{"formula": "SrMg₂NiF₈", "sg": "Cmmm", "xc": "r2SCAN+U", "magnetic transition temperature from mean-field theory (MFT) [K]": 1.2, "asymptotic Curie temperature [K]": -1.1}
{"formula": "FeNi₂Ir₃", "sg": "C2/m", "xc": "r2SCAN", "ρλ product along the least favorable axis [×10⁻¹⁶ Ω m²]": 14.2}
{"formula": "Tl₂TiCl₅F", "sg": "I4mm", "xc": "r2SCAN+rVV10", "mh (∥ ab) [m₀]": 0.89, "effective hole mass along the crystallographic c axis [m₀]": 0.51}
{"formula": "Cs₃Rb₂PuF₉", "sg": "P-3m1", "xc": "r2SCAN+U", "calculated lowest direct bandgap [eV]": 2.24, "calculated band gap including spin-orbit coupling [eV]": 2.31}
{"formula": "MgNpBr₆", "sg": "C2/m", "xc": "r2SCAN+rVV10", "EFG Vzz (Mg) [×10²¹ V/m²]": 0.97, "ηQ(Mg)": 0.03, "magnitude of the Mg quadrupole coupling constant [MHz]": 4.68, "highest pure quadrupole resonance frequency of magnesium [MHz]": 1.40}
{"formula": "AcBrClF", "sg": "R3m", "xc": "r2SCAN+rVV10", "mean atomic volume [Å3/atom]": 26.9}
{"formula": "ScTiRuRh", "sg": "P4mm", "xc": "r2SCAN", "free-carrier plasma frequency [eV]": 2.98, "Fermi velocity vF (rms) [×10⁵ m/s]": 4.64, "ρ0 × λ [×10⁻¹⁶ Ω m²]": 27.6, "smallest intraband plasma frequency [eV]": 2.71, "largest principal plasma frequency [eV]": 3.10, "resistivity–mean free path product along the best axis [×10⁻¹⁶ Ω m²]": 25.0}
{"formula": "Zr₅S₈", "sg": "C2/m", "xc": "r2SCAN", "4d-projected local density of states at the Fermi level per eV per zirconium atom": 0.73, "3p-projected local density of states at the Fermi level per eV per sulfur atom": 0.082}
{"formula": "Mg4HfPd15", "sg": "P4/mmm", "xc": "r2SCAN", "ρλ product along the least favorable axis [×10⁻¹⁶ Ω m²]": 16.6}
{"formula": "Ag(BF₄)F", "sg": "P4/n", "xc": "r2SCAN", "band-gap shift per unit pressure [meV/GPa]": 9.5, "calculated volume deformation potential of the band gap aV [eV]": -0.31, "calculated volume deformation potential of the minimum direct band gap [eV]": 0.15, "relative change in magnetic moment per unit volumetric strain, (dM/M)/(dV/V)": 0.33, "incompressibility K [GPa]": 32.4}
{"formula": "La₅Sn₃O", "sg": "I4/mcm", "xc": "r2SCAN", "average QTAIM atomic volume of La [Å^3]": 26.1, "average QTAIM atomic volume of Sn [Å^3]": 44.2, "average QTAIM atomic volume of O [Å^3]": 14.6}
{"formula": "Sc4MgPtCu2", "sg": "R-3m", "xc": "r2SCAN", "bulk modulus [GPa]": 88}
{"formula": "Bi₂MnF₁₂", "sg": "P1", "xc": "r2SCAN+U", "bulk modulus [GPa]": 30}
{"formula": "Hg2ZnO2(SeO4)", "sg": "P-1", "xc": "r2SCAN", "average QTAIM atomic volume of Hg [Å^3]": 21.2, "average QTAIM atomic volume of Zn [Å^3]": 8.9, "average QTAIM atomic volume of Se [Å^3]": 8.2, "average QTAIM atomic volume of O [Å^3]": 13.8}
{"formula": "Ca₂NiAl₄Si₂", "sg": "I4/mmm", "xc": "r2SCAN", "3d-projected local density of states at the Fermi level per eV per calcium atom": 0.51, "3d-projected local density of states at the Fermi level per eV per nickel atom": 0.20, "3p-projected local density of states at the Fermi level per eV per aluminum atom": 0.11, "3p-projected local density of states at the Fermi level per eV per silicon atom": 0.28}
{"formula": "Cu₈AuSe₆", "sg": "R-3", "xc": "r2SCAN", "optical reflectivity R at 450 nm [%]": 38, "optical reflectivity R at 550 nm [%]": 32, "optical reflectivity R at 633 nm [%]": 33, "optical reflectivity R at 650 nm [%]": 33}